formula & system & theory & remark & Bader atomic charge q(Hf) in the electronic ground state [e] & final-state Bader charge of Hf, including the core-hole charge [e] \\
\hline
bare monoclinic-phase HfO₂ (-111) substrate & surface Hf atom (bonded to 6 O, and to F of the adsorbate; 0.8 Å below the adsorbate-free surface's top heavy atom) beside the adsorbed product of the step MoF6 → MoF5* + F*, surface coverage 0.76 nm⁻² & r2SCAN on r2SCAN+rVV10 geometries & the product may have lower forms & 2.66 & 2.81 \\